Computed values

| formula | symmetry | system | theory | remark | isotropic ¹⁷⁷Hf hyperfine coupling a [MHz] | axial ¹⁷⁷Hf hyperfine coupling b (A∥ = a + 2b) [MHz] |
|---|---|---|---|---|---|---|
| InGaZnO₄ | P2/m, No. 10 | pair made of a Ga vacancy and Hf replacing In, Ga and Zn ordered in rows, charge -1, spin 1/2, on the In site with 6 O at a mean 2.19 Å, about C1 symmetry, nucleus: Hf with 7 O at 1.97 to 2.41 Å, part of the defect, 4.5 Å from the atom with the most spin | HSE | the isotropic part lacks core polarization | -0.26 | 0.05 |